Computed values

Compound, Symmetry, System, experiment, Theory, Remark, Result
hcp Co, P63/mmc, -1% uniaxial strain along [1-100], "unstrained Co (P63/mmc): ordered moment 1.72 μB (for Co, 0 K, neutron diffraction)", mBEEF, doubtful: this method may have relaxed the cell to another structure than the given one, electronic density of states near the Fermi level (within about 0.2 eV) 0.922 states/eV per atom; average electron speed at the Fermi level 4.697 10⁵ m/s; DOS spin polarization near EF -69.76 %; largest on-site spin moment 1.975 Bohr magnetons; elastic strain energy -72.86 meV per atom; uniaxial normal stress (compression negative) 16.03 GPa
orthorhombic Au4Pd6LaBa, "Immm, no. 71", -, -, PBEsol, -, calculated band gap 0.00 eV
ZnZr2Ti, P4/mmm, -, -, OFR2, -, atomic volume 19.1 Å³/atom
CaNi4O8, R-3m, -, -, HSE06, doubtful, calculated band gap 1.66 eV
triclinic Sb2Te2SeS, "P-1, no. 2", -, -, HSE06, "doubtful: the cells may differ in a second way, such as a distortion that only some of them made, so their differences needn't come from the stated change", "energy of mixing ΔE_mix (reference states: SbTeSe and SbTeS, both in space group C2/m) -9.394 meV per atom"
triclinic GaAl3Mg4As4O4, "P1, no. 1", -, -, PBEsol, -, atomic volume 16.6 Å³/atom
tetragonal InNaCs2Br2Cl4, "I4/mmm, no. 139", -, -, r2SCAN, -, atomic volume 31.4 Å³/atom
orthorhombic Ir2CoScB2, "Cccm, no. 66", +2% (010) biaxial strain, -, HSE06, -, calculated band gap 0.00 eV